Simulation summary

* AgCoRuNb (space group Pmmm, #47): WC (remark: doubtful: the average over energy may be far from the value at the Fermi level itself, and can even change the other way) spin polarization near EF -42.07 %
* VWNb₂S₈ (space group Pmm2, #25): HSE06+D3(BJ) (remark: doubtful) spin polarization near EF -17.62 %
* ε-TiO, Fe substitutional on Ti (FeTi) (6-fold site), 1/18 substitution: LDA spin polarization near EF -2.77 %, total spin moment per cell 4.599 μ_B, largest on-site spin moment 3.388 μ_B
* GaCr₃C (space group Cmcm, #63), neutral interstitial N atom (Nᵢ), supercell of 30 atoms: PBEsol spin polarization near EF -0.13 %
* Al₂Mn₂V₃ (space group R3̄m, #166), neutral missing vanadium atom (Va_V) (4-fold site), supercell of 28 atoms: MGGAC (remark: doubtful: the cells may be in different spin or electronic states, so their differences needn't come from the stated change) spin polarization near EF 3.27 %, total spin moment per cell 12.16 μ_B
* CrCuBaAs₂(100) slab (space group I4̄m2, #119), d_slab = 6.1 Å: HISS (remark: doubtful: the cells may differ in a second way, such as a distortion that only some of them made, so their differences needn't come from the stated change) spin polarization near EF 71.11 %
* fluorite-type Sn₂Pt, Cr substitutional on Pt (CrPt), 1/8 substitution: r2SCAN (remark: doubtful) spin polarization near EF -1.37 %
* FeTaGe (space group P6̄2m, #189), Al substitutional on Ge (AlGe) (next to 6 Fe and 3 Ta), Al doping level: 16.7%: r2SCAN spin polarization near EF -11.45 %, largest on-site spin moment 1.805 μ_B